DFT results

formula, space group, case, functional, remark, result
ZrSnSSe3, P3m1, "Al substituting for Sn, 1 in 4", r²SCAN+D3(BJ), -, unit-cell edge length a 3.726 Å; c 12.31 Å; average distance from the dopant site to its 6 nearest neighbors 2.584 Å; relative variation of the volume per atom -2.137 %
CdTe, -, "In-on-Cd substitution (InCd), 1 in 16", HSE06, doubtful, M_tot per cell 0.997 μB
ordered Hf0.5Zr0.5O2, "P-4m2, No. 115", "N-on-O substitution (NO) (next to 2 Zr), 1 in 16", SevenNet-0 (machine-learned potential), -, substitutional energy 5.08 eV
TiNiSi, "F-43m, No. 216", -, MACE-MPA-0 (machine-learned potential), -, Hill shear modulus 70.73 GPa; Young's modulus (Voigt–Reuss–Hill average) 182.0 GPa; C11 221.0 GPa; C12 102.5 GPa; C44 79.65 GPa; νH 0.286
AlBN2, "P-4m2, No. 115", "Zn-on-Al substitution (ZnAl), 1 in 8", PBE, -, substitutional energy 3.79 eV
xenotime YPO4(110) surface, "I4_1/amd, No. 141", 9.7 Å film, LDA, -, ionization energy 7.70 eV
Al2AsSb, Cm, "neutral As vacancy (site 1 of 2), 32-atom cell", PBE, -, average outward movement of the atoms coordinating the defect site -0.186 Å; max. displacement of host atoms 0.893 Å
Ga2Al2NP3, "Pm, No. 6", "S-on-P substitution (SP) (site 1 of 3), 8.33% S", PBE, -, unit-cell edge length a 6.415 Å; b 3.753 Å; c 6.441 Å; average distance from the dopant site to its 4 nearest neighbors 2.410 Å; relative variation of the volume per atom 0.039 %